Q: What does r2SCAN give for an In atom (neighbours O at 2.00, 2.05, 2.09 and 2.13 Å; nearest metal Zn at 3.16 Å; 3.96 Å from the defect) at interstitial H (charge +1; as a hydroxyl; nearest metals In at 2.6 Å, In at 2.7 Å, In at 2.8 Å, In at 2.9 Å and In at 3.1 Å) in amorphous In-Zn oxide (In:Zn = 5:1) (remark: not checked against measurements; a learned potential made the glass; without the cell's charged background, about 0.2 eV higher per unit of positive charge; with the core hole its sign may differ)?
A: The initial-state In 1s core-level binding energy shift relative to the In average in the defect-free film is 0.12 eV and the initial-state indium 1s core-electron binding energy minus that of the same atom without the defect is 0.34 eV.

Task: estimate the r2SCAN result for an In atom (bonded to 6 O; 3.48 Å from the defect) at an O vacancy (charge +2; the missing O was bonded to 4 In; nearest metals In at 2.5 Å, In at 2.5 Å, In at 2.5 Å, In at 2.7 Å and In at 3.5 Å) in amorphous In2O3 (remark: not checked against measurements; a learned potential made the glass; without the cell's charged background, about 0.2 eV higher per unit of positive charge; with the core hole its sign may differ).
Answer: initial-state In 1s core-level binding energy shift relative to the In average in the defect-free film 0.12 eV and initial-state indium 1s core-electron binding energy minus that of the same atom without the defect 0.09 eV

Task: estimate the r2SCAN result for an In atom (bonded to 5 O; 3.75 Å from the defect) at interstitial H (charge +1; as a hydroxyl; nearest metals In at 2.6 Å, In at 2.6 Å, Zn at 2.7 Å, In at 2.8 Å and In at 3.3 Å) in amorphous multicomponent oxide with In, Ga and Zn cations in a mole ratio of 10:1:1 (remark: not checked against measurements; a learned potential made the glass; without the cell's charged background, about 0.2 eV higher per unit of positive charge; with the core hole its sign may differ).
Answer: initial-state In 1s core-level binding energy shift relative to the In average in the defect-free film 0.12 eV and initial-state indium 1s core-electron binding energy minus that of the same atom without the defect 0.07 eV

Task: estimate the r2SCAN result for an In atom (bonded to 6 O; 3.80 Å from the defect) at an O vacancy (charge 0; the missing O was bonded to 2 Ga and 1 Zn; nearest metals Ga at 1.0 Å, Ga at 2.0 Å, Zn at 2.4 Å, Zn at 3.1 Å and Zn at 3.6 Å) in amorphous multicomponent oxide with In, Ga and Zn cations in a mole ratio of 1:3:6 (remark: not checked against measurements; a learned potential made the glass; with the core hole its sign may differ).
Answer: initial-state In 1s core-level binding energy shift relative to the In average in the defect-free film -0.05 eV and initial-state indium 1s core-electron binding energy minus that of the same atom without the defect 0.23 eV

Q: What does r2SCAN give for an In atom (bonded to 4 O; to 5 O without the defect; 3.07 Å from the defect) at an O vacancy (charge +2; the missing O was bonded to 4 In; nearest metals In at 2.2 Å, In at 2.5 Å, In at 2.6 Å, In at 2.7 Å and In at 3.1 Å) in amorphous In-Ga-Zn oxide (In:Ga:Zn = 3:1:1) (remark: not checked against measurements; a learned potential made the glass; without the cell's charged background, about 0.2 eV higher per unit of positive charge; with the core hole its sign may differ)?
A: The initial-state In 1s core-level binding energy shift relative to the In average in the defect-free film is 0.19 eV and the initial-state indium 1s core-electron binding energy minus that of the same atom without the defect is -0.07 eV.

Task: estimate the r2SCAN result for an In atom (bonded to 5 O and 1 H; to 5 O without the defect; 1.90 Å from the defect) at an O vacancy holding one H (charge -1; as H on metal; the missing O was bonded to 1 In, 1 Ga and 1 Zn; nearest metals Ga at 1.5 Å, In at 1.8 Å, Zn at 2.3 Å, In at 3.4 Å and Ga at 3.6 Å) in amorphous multicomponent oxide with In, Ga and Zn cations in a mole ratio of 1:4:1 (remark: not checked against measurements; a learned potential made the glass; metals trap two of the electrons, and in HSE06 such forms are almost never as stable as charge +1; without the cell's charged background, about 0.2 eV higher per unit of positive charge; with the core hole its sign may differ).
Answer: initial-state In 1s core-level binding energy shift relative to the In average in the defect-free film 0.07 eV and initial-state indium 1s core-electron binding energy minus that of the same atom without the defect -0.10 eV

Task: estimate the r2SCAN result for an In atom (bonded to 4 O and 1 H; to 5 O without the defect; 1.80 Å from the defect) at an O vacancy holding two H (charge 0; as two H on metals; the missing O was bonded to 1 In, 1 Ga and 1 Zn; nearest metals Zn at 1.8 Å, Ga at 2.1 Å, In at 2.6 Å, Ga at 3.1 Å and Ga at 3.2 Å) in amorphous multicomponent oxide with In, Ga and Zn cations in a mole ratio of 1:2:1 (remark: not checked against measurements; a learned potential made the glass; with the core hole its sign may differ).
Answer: initial-state In 1s core-level binding energy shift relative to the In average in the defect-free film 0.34 eV and initial-state indium 1s core-electron binding energy minus that of the same atom without the defect -0.32 eV

Q: What does r2SCAN give for an In atom (neighbours O at 2.05, 2.09, 2.10, 2.14 and 2.40 Å; nearest metal Zn at 2.95 Å; 3.5 Å from the defect) at interstitial H (charge +1; as a hydroxyl; nearest metals Zn at 2.4 Å, In at 2.6 Å, In at 2.8 Å, In at 2.8 Å and In at 3.4 Å) in amorphous oxide of In and Zn in the atomic ratio 2:1 (remark: not checked against measurements; a learned potential made the glass; includes a lasting rearrangement of the glass; without the cell's charged background, about 0.2 eV higher per unit of positive charge; with the core hole its sign may differ)?
A: The initial-state In 1s core-level binding energy shift relative to the In average in the defect-free film is 0.18 eV and the initial-state indium 1s core-electron binding energy minus that of the same atom without the defect is 0.34 eV.

Task: estimate the r2SCAN result for an In atom (bonded to 4 O; to 5 O without the defect; 2.63 Å from the defect) at an O vacancy (charge 0; the missing O was bonded to 1 In and 3 Zn; nearest metals Zn at 1.3 Å, Zn at 1.5 Å, Zn at 2.1 Å, In at 2.6 Å and In at 3.4 Å) in amorphous In-Zn oxide (In:Zn = 1:5) (remark: not checked against measurements; a learned potential made the glass; includes a lasting rearrangement of the glass; with the core hole its sign may differ).
Answer: initial-state In 1s core-level binding energy shift relative to the In average in the defect-free film 0.63 eV and initial-state indium 1s core-electron binding energy minus that of the same atom without the defect 0.42 eV

Task: estimate the r2SCAN result for an In atom (bonded to 6 O; 2.85 Å from the defect) at interstitial H (charge +1; as a hydroxyl; nearest metals Ga at 2.4 Å, In at 2.5 Å, In at 2.8 Å, In at 2.9 Å and In at 3.0 Å) in amorphous multicomponent oxide with In, Ga and Zn cations in a mole ratio of 3:2:1 (remark: not checked against measurements; a learned potential made the glass; without the cell's charged background, about 0.2 eV higher per unit of positive charge; with the core hole its sign may differ).
Answer: initial-state In 1s core-level binding energy shift relative to the In average in the defect-free film 0.39 eV and initial-state indium 1s core-electron binding energy minus that of the same atom without the defect 0.41 eV

Q: What does r2SCAN give for an In atom (bonded to 5 O and 1 H; to 6 O without the defect; 2.25 Å from the defect) at an O vacancy holding two H (charge +2; as one H on metal and a hydroxyl; the missing O was bonded to 4 In; nearest metals In at 2.1 Å, In at 2.3 Å, In at 2.3 Å, In at 2.6 Å and Ga at 3.5 Å) in amorphous In-Ga-Zn oxide (In:Ga:Zn = 3:1:2) (remark: not checked against measurements; a learned potential made the glass; without the cell's charged background, about 0.2 eV higher per unit of positive charge; with the core hole its sign may differ)?
A: The initial-state In 1s core-level binding energy shift relative to the In average in the defect-free film is 0.26 eV and the initial-state indium 1s core-electron binding energy minus that of the same atom without the defect is 0.20 eV.

Task: estimate the r2SCAN result for an In atom (neighbours O at 2.07, 2.11, 2.19 and 2.26 Å; H at 1.80 and 2.44 Å; nearest metal Zn at 3.07 Å; 1.8 Å from the defect) at an O vacancy holding two H (charge 0; as two H on metals; the missing O was bonded to 1 In, 1 Ga and 2 Zn; nearest metals In at 2.1 Å, Zn at 2.1 Å, Zn at 2.1 Å, Ga at 2.5 Å and Zn at 3.4 Å) in amorphous multicomponent oxide with In, Ga and Zn cations in a mole ratio of 1:1:2 (remark: not checked against measurements; a learned potential made the glass; with the core hole its sign may differ).
Answer: initial-state In 1s core-level binding energy shift relative to the In average in the defect-free film 0.35 eV and initial-state indium 1s core-electron binding energy minus that of the same atom without the defect 0.06 eV